Compound; System; Functional; Remark; EB(Ru 3d5/2) − EB(substrate Ru 3d5/2) [eV]; Initial-state term of ΔEB(Ru 3d5/2) relative to the substrate line [eV]; Final-state term of ΔEB(Ru 3d5/2) relative to the substrate peak [eV]
clean RuAl(110) slab; "surface Ru atom (bonded to 6 Al and 4 Ru, and to Cl of the adsorbate; 0.2 Å above the adsorbate-free surface's top heavy atom; one of 4 alike) beside intact adsorbed HfCl4, at a coverage of 1.00/nm²"; r²SCAN ΔSCF on r²SCAN+rVV10 geometries; "its lab check passed, but had no case like this; at best metastable, as a reacted form is lower"; 0.20; 0.32; -0.12